Simulation summary

- Ta2MoCN2 [Pm]: PBEsol volume 11.2 Å³/atom
- Au3CuGa2 [Pmmn, no. 59]: r2SCAN volume 16.3 Å³/atom
- Ru5Rh(11-20) [P-6m2, no. 187], film thickness 8.1 Å: PBEsol work function 4.55 eV
- Au4Cu4Ge [I4/mmm], Ga substituting for Au, 1 in 12: optB88-vdW (remark: doubtful: it includes the strain energy of another functional's geometry) substitution energy -0.21 eV
- Sc4Cu2ZnAl [R-3m, no. 166]: PBEsol volume 17.6 Å³/atom
- ordered Ge0.875Si0.125 [P-4m2, no. 115], neutral native silicon interstitial, in the silicon-rich limit, using a cell of 32 atoms: PET-OMAD-S (machine-learned potential) formation energy 3.27 eV
- ordered Fe3Al0.5In1.5Si3 [P1, no. 1]: HSE06 energy of mixing from Fe3Al2Si3 and Fe3In2Si3 in the P-1 structure 2.604 meV/atom
- In2GaTe3 [I4/mmm], (100) surface, 6.4 Å film: PBEsol surface energy 0.42 J/m2